First-principles data

formula; system; theory; remark; result
pristine W(110); "reaction [S]* + Ta(NMe2)5 → NMe2* + [S]Ta(NMe2)4 (Ta(NMe2)5 = pentakis(dimethylamido)tantalum) at a full inhibitor layer of butanethiol (bound by BuSH → C4H9* + S* + ½ H2; 2.7 per nm²), 1.48 nm² cell, gas at 10 Pa"; transition-state theory on r²SCAN+rVV10; "not checked against measurements; with estimated vibrations"; "log10 A (s⁻¹), reaction from the adsorbed state, 250 °C 9.6; log10[k(250 °C)/s⁻¹] for the adsorbed precursor state reacting -16.8"
pristine Cu(111); "reaction Hf(NMe2)4 → Hf(NMe2)3* + NMe2* (Hf(NMe2)4 = tetrakis(dimethylamido)hafnium) at a full inhibitor layer of ethanol (bound by EtOH → C2H5O* + ½ H2; 4.7 per nm²), 1.48 nm² cell, gas at 10 Pa"; transition-state theory on r²SCAN+rVV10; "not checked against measurements; from a constrained structure, not a true saddle; includes a rearrangement of the surface; the inhibitors move aside, over an unknown barrier; with estimated vibrations"; "log10 A (s⁻¹), reaction from the adsorbed state, 250 °C 9.9; log10[k(250 °C)/s⁻¹] for the adsorbed precursor state reacting -3.0"
a-Si3N4 with an areal density of 4.3 per nm² for NH2 and 4.3 per nm² for NH; "reaction [C2H3O2]* + Hf(MeCp)2Me(OMe) → Me* + [C2H3O2]Hf(MeCp)2(OMe) (Hf(MeCp)2Me(OMe) = methoxo(methyl)bis(methylcyclopentadienyl)hafnium) at a full inhibitor layer of acetic acid (bound by AcOH + NH2* → C2H3O2* + NH3; 4.3 per nm²), less one molecule per cell,, 1.16 nm² cell, gas at 10 Pa"; transition-state theory on r²SCAN+rVV10; "not checked against measurements; an unconfirmed saddle; its edge-sharing tetrahedra may be unusually reactive; one patch of a glass that a learned potential made; the slab has a lower form; with estimated vibrations"; "log10 A (s⁻¹), reaction from the adsorbed state, 250 °C 9.8; log10[k(250 °C)/s⁻¹] for the adsorbed precursor state reacting -11.7"
AlN(0001), with NH2 on three in four of the top Al atoms and NH3 on the rest; reaction NH2* + BuPO3H2 → O2P(OH)Bu* + NH3 (BuPO3H2 = butylphosphonic acid), 1.00 nm² cell, gas at 10 Pa; transition-state theory on r²SCAN+rVV10; "this method missed its lab check on sticking probabilities; a higher saddle may lie on the way; the polar slab has an unscreened field; with estimated vibrations"; "log10 A (s⁻¹), reaction from the adsorbed state, 250 °C 13.3; log10[k(250 °C)/s⁻¹] for the adsorbed precursor state reacting -15.6"
bare Ru(0001); "reaction Ru(dmbd)(CO)3 → Ru(dmbd)(CO)2* + CO* (Ru(dmbd)(CO)3 = tricarbonyl(2,3-dimethylbutadiene)ruthenium) at a full inhibitor layer of acetylacetone (enol) (bound by Hacac → C5H7O2* + ½ H2; 2.5 per nm²), 1.57 nm² cell, gas at 10 Pa"; transition-state theory on r²SCAN+rVV10; "not checked against measurements; from a constrained structure, not a true saddle; the inhibitors move aside, over an unknown barrier; the top may be a constrained point on the way into the layer; with estimated vibrations"; "log10 A (s⁻¹), reaction from the adsorbed state, 250 °C 12.1; log10[k(250 °C)/s⁻¹] for the adsorbed precursor state reacting -5.3"
amorphous TiO2 surface bearing 4.1 OH groups per nm²; "reaction [C6H6N]* + TiCl4 → Cl* + [C6H6N]TiCl3 at a full inhibitor layer of aniline (bound by aniline + OH* → C6H6N* + H2O; 2.7 per nm²), less one molecule per cell,, 1.46 nm² cell, gas at 10 Pa"; transition-state theory on r²SCAN+rVV10; "not checked against measurements; from a constrained structure, not a true saddle; one patch of a glass that a learned potential made; the products lie above the transition state; with estimated vibrations"; "log10 A (s⁻¹), reaction from the adsorbed state, 250 °C 13.1; log10[k(250 °C)/s⁻¹] for the adsorbed precursor state reacting 1.1"
Si(100)-2×1 fully covered by H–Si–Si–OH dimers with the same orientation along the row; "reaction O-H* + Ru(EtCp)2 → O-Ru(EtCp)* + EtCpH (Ru(EtCp)2 = bis(ethylcyclopentadienyl)ruthenium) at a full inhibitor layer of (dimethylamino)trimethylsilane (bound by SiMe3(NMe2) + H* → SiC3H9* + C2H7N; 3.4 per nm²), less one molecule per cell,, 1.18 nm² cell, gas at 10 Pa"; transition-state theory on r²SCAN+rVV10; "not checked against measurements; a higher saddle may lie on the way; a spectator ligand has slipped on or left its metal; an unconfirmed saddle; with estimated vibrations"; "log10 A (s⁻¹), reaction from the adsorbed state, 250 °C 11.1; log10[k(250 °C)/s⁻¹] for the adsorbed precursor state reacting -26.1"
hydroxylated monoclinic ZrO2(-111), with 4.5 bridging OH per nm²; "reaction C4H12NSi* + H2O → C4H13NOSi + H* at a full inhibitor layer of bis(dimethylamino)dimethylsilane (bound by SiMe2(NMe2)2 + H* → SiC4H12N* + C2H7N; 2.3 per nm²), 1.33 nm² cell, gas at 10 Pa"; transition-state theory on r²SCAN+rVV10; "this method missed its lab check on layers' densities and losses; a higher saddle may lie on the way; with estimated vibrations"; "log10 A (s⁻¹), reaction from the adsorbed state, 250 °C 12.3; log10[k(250 °C)/s⁻¹] for the adsorbed precursor state reacting -1.3"
amorphous SiO2 surface bearing 4.1 OH groups per nm²; "reaction O-[C5H13O2Si]* + Hf(MeCp)2Me(OMe) → O-Hf(MeCp)2(OMe)* + [C5H13O2Si]Me (Hf(MeCp)2Me(OMe) = methoxo(methyl)bis(methylcyclopentadienyl)hafnium) at a full inhibitor layer of trimethoxy(propyl)silane (bound by Si(nPr)(OMe)3 + H* → SiC5H13O2* + CH4O; 2.8 per nm²), less one molecule per cell,, 1.45 nm² cell, gas at 10 Pa"; transition-state theory on r²SCAN+rVV10; "not checked against measurements; a spectator ligand has slipped on or left its metal; an unconfirmed saddle; one patch of a glass that a learned potential made; the slab has a lower form; with estimated vibrations"; "log10 A (s⁻¹), reaction from the adsorbed state, 250 °C 12.0; log10[k(250 °C)/s⁻¹] for the adsorbed precursor state reacting -11.2"
amorphous HfO2 with 6.7 OH per nm²; "reaction O-H* + HfCp2Me2 → O-Hf(C5H5)Me2* + CpH (HfCp2Me2 = bis(cyclopentadienyl)dimethylhafnium) at a full inhibitor layer of bis(dimethylamino)dimethylsilane (bound by SiMe2(NMe2)2 + H* → SiC4H12N* + C2H7N; 1.7 per nm²), 1.19 nm² cell, gas at 10 Pa"; transition-state theory on r²SCAN+rVV10; "not checked against measurements; an upper limit; from a constrained structure, not a true saddle; includes a rearrangement of the surface; one patch of a glass that a learned potential made; the true top may be higher; with estimated vibrations"; "log10 A (s⁻¹), reaction from the adsorbed state, 250 °C 11.3; log10[k(250 °C)/s⁻¹] for the adsorbed precursor state reacting -12.3"
Si0.5Ge0.5(100)-(2×1), with one Cl on each dimer atom; reaction SiH4 → SiH3* + H* (opening one of the surface's Si-Ge bonds), 1.22 nm² cell, gas at 10 Pa; transition-state theory on r²SCAN+rVV10; "this method missed its lab check on sticking probabilities; one random arrangement of the alloy; with estimated vibrations"; "log10 A (s⁻¹), reaction from the adsorbed state, 250 °C 10.6; log10[k(250 °C)/s⁻¹] for the adsorbed precursor state reacting -8.2"
Cu2O(100) model of the Cu native oxide, with 5.6 bridging OH sites per nm²; "reaction O-[C6H11]* + HfCl4 → O-HfCl3* + [C6H11]Cl at a full inhibitor layer of 3-hexyne (bound by hexyne + H* → C6H11*; 2.8 per nm²), less one molecule per cell,, 1.43 nm² cell, gas at 10 Pa"; transition-state theory on r²SCAN+rVV10; "not checked against measurements; a higher saddle may lie on the way; a surface atom is drawn up, over an unknown barrier; an unconfirmed saddle; other bonds change too; with estimated vibrations"; "log10 A (s⁻¹), reaction from the adsorbed state, 250 °C 13.1; log10[k(250 °C)/s⁻¹] for the adsorbed precursor state reacting -22.2"
TiN (100), bare; "reaction SiMe2(NMe2)2 → C6H17N2Si* + H* (by C-H scission, with the H going to the surface's N; SiMe2(NMe2)2 = bis(dimethylamino)dimethylsilane), 1.16 nm² cell, gas at 10 Pa"; transition-state theory on r²SCAN+rVV10; "this method missed its lab check on sticking probabilities; with estimated vibrations"; "log10 A (s⁻¹), reaction from the adsorbed state, 250 °C 11.1; log10[k(250 °C)/s⁻¹] for the adsorbed precursor state reacting -0.6"
amorphous Al2O3 surface bearing 7.2 OH groups per nm²; "reaction O-H* + MoO2Cl2 → O-MoO2Cl* + HCl at a full inhibitor layer of 1-octanethiol (bound by OctSH + OH* → C8H17S* + H2O; 4.5 per nm²), 1.11 nm² cell, gas at 10 Pa"; transition-state theory on r²SCAN+rVV10; "not checked against measurements; an unconfirmed saddle; one patch of a glass that a learned potential made; the slab has a lower form; with estimated vibrations"; "log10 A (s⁻¹), reaction from the adsorbed state, 400 °C 12.4; log10[k(400 °C)/s⁻¹] for the adsorbed precursor state reacting -0.1"
a-MoO3 surface (4.1 OH nm⁻²) representing the native oxide of molybdenum; reaction aniline → NHPh* + H* (by N-H scission), 1.46 nm² cell, gas at 10 Pa; transition-state theory on r²SCAN+rVV10; "this method missed its lab check on sticking probabilities; a spin crossing wasn't calculated; an electron probably moves on adsorption; its electronic state is in doubt; one patch of a glass that a learned potential made; the adsorbed molecule is an ion; the path was followed in a higher electronic state; with estimated vibrations"; "log10 A (s⁻¹), reaction from the adsorbed state, 250 °C 11.8; log10[k(250 °C)/s⁻¹] for the adsorbed precursor state reacting -1.4"
bare Mo(110); "reaction [C5H7O2]* + Mo(NtBu)2(NMe2)2 → NMe2* + [C5H7O2]Mo(NtBu)2(NMe2)* (Mo(NtBu)2(NMe2)2 = bis(tert-butylimido)bis(dimethylamido)molybdenum) at a full inhibitor layer of acetylacetone (enol) (bound by Hacac → C5H7O2* + ½ H2; 3.3 per nm²), less one molecule per cell,, 1.54 nm² cell, gas at 10 Pa"; transition-state theory on r²SCAN+rVV10; "not checked against measurements; from a constrained structure, not a true saddle; with estimated vibrations"; "log10 A (s⁻¹), reaction from the adsorbed state, 250 °C 9.5; log10[k(250 °C)/s⁻¹] for the adsorbed precursor state reacting -8.7"